First-principles data

crystal & symmetry & theory & theoretical E$_{gap}$ [eV] \\
\hline
orthorhombic ReRh$_{2}$ & Cmcm & PBEsol+DMFT & 0.00 \\